Simulation summary

RPBE//r2SCAN+rVV10 gives the reaction SiH3CH3(g) → SiH2CH3* + H* (dissociative adsorption) at the two atoms of one dimer (bare Si and bare Si) on clean Si(001)-2×1 with one Ge atom at the nearest top-layer site of the same type, not bonded to the site (2.36 nm² cell) (remark: not checked against measurements) an adsorption energy before reaction (negative if bound) of 0.04 eV and a reaction energy from separated reactants to product of -1.63 eV.
r2SCAN + spin-orbit coupling gives YNiAl4 (#63) (r2SCAN structure, axes a < c < b) a Sharvin conductance per unit area through the (111) plane of 0.522 ×10¹⁵ S/m².
r2SCAN+rVV10 predicts that hydroxylated β-Ga2O3(010), with 5.8 terminal OH and 5.8 bridging OH per nm², after adsorbing 2.9 HCl per nm² (1.37 nm² cell) has a mean Bader charge before modification of surface Ga bonded to 1 Cl of the added atoms of 1.98 e, a mean QTAIM (Bader) atomic charge of surface Ga in the modified surface, 1 added Cl attached of 1.95 e, an avg. Ga-O back bond length, surface before modification, intact bonds, surface Ga with 1 added Cl of 1.923 Å and a dbb(Ga–O), mean over intact back bonds, after modification, surface Ga bonded to 1 added Cl of 1.934 Å.
PBE0-D3(BJ)//ωB97X-D3(BJ) predicts that gaseous CHF2CF2 (name: 1,1,2,2-tetrafluoroethyl radical) (remark: this method's mean absolute error is over its lab check's limit) has an electron affinity (adiabatic) of 1.36 eV.